Calculated properties

DFT-r2SCAN gives F migration by the interstitial mechanism in ZrO2 (monoclinic, charge -1) (remark: The lowest form's or the saddle's largest moves, in the smaller cell and then in HSE06, add up to over 0.8 Å, so HSE06's value is less sure; this method missed its lab check) an activation energy for migration in the (1 0 0) plane of 1.44 eV.